Crystal	Space group	Case	Functional	Result
TaMnCo₂	Fm3̄m, No. 225	double counting: fixed, kelvin: 600	PBEsol+DMFT at 600 K with a fixed double counting	magnetic-ion share of the DMFT DOS at the gap edge where that share is smaller (0 if gapless or if a wide band sets the gap) 0.0 %
Fe₂ZrAl	Fm3̄m, No. 225	double counting: fixed, kelvin: 600	PBEsol+DMFT at 600 K with a fixed double counting	magnetic-ion share of the DMFT DOS at the gap edge where that share is smaller (0 if gapless or if a wide band sets the gap) 0.0 %
CrFeNi₂	I4/mmm, No. 139	double counting: fixed, kelvin: 600	PBEsol+DMFT at 600 K with a fixed double counting	magnetic-ion share of the DMFT DOS at the gap edge where that share is smaller (0 if gapless or if a wide band sets the gap) 0.0 %
Ca₂Rh₃O₇	C2/m, No. 12	double counting: following, kelvin: 600	PBEsol+DMFT at 600 K	magnetic-ion share of the DMFT DOS at the gap edge where that share is smaller (0 if gapless or if a wide band sets the gap) 46 %
Sr₃TcN₃	P6₃/m, No. 176	double counting: fixed, kelvin: 600	PBEsol+DMFT at 600 K with a fixed double counting	magnetic-ion share of the DMFT DOS at the gap edge where that share is smaller (0 if gapless or if a wide band sets the gap) 0.0 %
Na₂CrSe₂	Immm, No. 71	double counting: following, kelvin: 600	PBEsol+DMFT at 600 K	magnetic-ion share of the DMFT DOS at the gap edge where that share is smaller (0 if gapless or if a wide band sets the gap) 46 %; average long-lived magnetic moment of the Cr atoms from DMFT 4.1 μB
MgMnB₂O₅	P1̄, No. 2	double counting: following, kelvin: 600	PBEsol+DMFT at 600 K	magnetic-ion share of the DMFT DOS at the gap edge where that share is smaller (0 if gapless or if a wide band sets the gap) 0.0 %; average long-lived magnetic moment of the Mn atoms from DMFT 4.9 μB
Co₂RhSn	F4̄3m, No. 216	double counting: fixed, kelvin: 600	PBEsol+DMFT at 600 K with a fixed double counting	magnetic-ion share of the DMFT DOS at the gap edge where that share is smaller (0 if gapless or if a wide band sets the gap) 0.0 %; average long-lived magnetic moment of the Co atoms from DMFT 1.2 μB
YFe(BO₃)₂	R32, No. 155	double counting: following, kelvin: 600	PBEsol+DMFT at 600 K	magnetic-ion share of the DMFT DOS at the gap edge where that share is smaller (0 if gapless or if a wide band sets the gap) 44 %
Y₂FeSnO₇	Imma, No. 74	double counting: following, kelvin: 1200	PBEsol+DMFT at 1200 K	magnetic-ion share of the DMFT DOS at the gap edge where that share is smaller (0 if gapless or if a wide band sets the gap) 0.0 %
V2Mn2AlC3	P63/mmc	double counting: fixed, kelvin: 600	PBEsol+DMFT at 600 K with a fixed double counting	magnetic-ion share of the DMFT DOS at the gap edge where that share is smaller (0 if gapless or if a wide band sets the gap) 0.0 %
L12 Ni₃Pd	-	double counting: fixed, kelvin: 600	PBEsol+DMFT at 600 K with a fixed double counting	magnetic-ion share of the DMFT DOS at the gap edge where that share is smaller (0 if gapless or if a wide band sets the gap) 0.0 %
LuCo₄B	P6/mmm, No. 191	double counting: fixed, kelvin: 600	PBEsol+DMFT at 600 K with a fixed double counting	magnetic-ion share of the DMFT DOS at the gap edge where that share is smaller (0 if gapless or if a wide band sets the gap) 0.0 %; average long-lived magnetic moment of the Co atoms from DMFT 0.5 μB
MnO2	Fd-3m	u: 10.0, double counting: following, kelvin: 600	PBEsol+DMFT at 600 K with U = 10 eV	magnetic-ion share of the DMFT DOS at the gap edge where that share is smaller (0 if gapless or if a wide band sets the gap) 55 %
CsCl-type CoGa	-	double counting: fixed, kelvin: 600	PBEsol+DMFT at 600 K with a fixed double counting	magnetic-ion share of the DMFT DOS at the gap edge where that share is smaller (0 if gapless or if a wide band sets the gap) 0.0 %
ReMn6Ir6	I4/mmm	double counting: fixed, kelvin: 600	PBEsol+DMFT at 600 K with a fixed double counting	magnetic-ion share of the DMFT DOS at the gap edge where that share is smaller (0 if gapless or if a wide band sets the gap) 0.0 %
La₂Cr₂O₃Se₂	I4/mmm, No. 139	double counting: following, kelvin: 600	PBEsol+DMFT at 600 K	magnetic-ion share of the DMFT DOS at the gap edge where that share is smaller (0 if gapless or if a wide band sets the gap) 50 %
Mn₄Ta₂O₉	P3̄c1, No. 165	double counting: following, kelvin: 600	PBEsol+DMFT at 600 K	magnetic-ion share of the DMFT DOS at the gap edge where that share is smaller (0 if gapless or if a wide band sets the gap) 2 %
MnSi(BO₃)₂	R3̄, No. 148	double counting: following, kelvin: 600	PBEsol+DMFT at 600 K	magnetic-ion share of the DMFT DOS at the gap edge where that share is smaller (0 if gapless or if a wide band sets the gap) 21 %; average long-lived magnetic moment of the Mn atoms from DMFT 4.9 μB
LiVOF	P4/mmm, No. 123	double counting: following, kelvin: 600	PBEsol+DMFT at 600 K	magnetic-ion share of the DMFT DOS at the gap edge where that share is smaller (0 if gapless or if a wide band sets the gap) 82 %
NiAs-type nickel monotelluride	-	double counting: fixed, kelvin: 600	PBEsol+DMFT at 600 K with a fixed double counting	magnetic-ion share of the DMFT DOS at the gap edge where that share is smaller (0 if gapless or if a wide band sets the gap) 0.0 %
cattierite (cobalt disulphide)	-	j: 0.44, double counting: fixed, kelvin: 600	PBEsol+DMFT at 600 K with J = 0.44 eV and a fixed double counting	magnetic-ion share of the DMFT DOS at the gap edge where that share is smaller (0 if gapless or if a wide band sets the gap) 0.0 %
Sr₂CoH₆	Fm3̄m, No. 225	double counting: fixed, kelvin: 600	PBEsol+DMFT at 600 K with a fixed double counting	magnetic-ion share of the DMFT DOS at the gap edge where that share is smaller (0 if gapless or if a wide band sets the gap) 0.0 %
SrMnO3	Pm-3m	-	PBEsol+DMFT at 600 K	magnetic-ion share of the DMFT DOS at the gap edge where that share is smaller (0 if gapless or if a wide band sets the gap) 56 %; average long-lived magnetic moment of the Mn atoms from DMFT 2.9 μB